Calculated properties

Within r2SCAN meta-GGA, Ba2FeSbO6 [R-3m] is found to have a computed band gap Eg of 1.29 eV.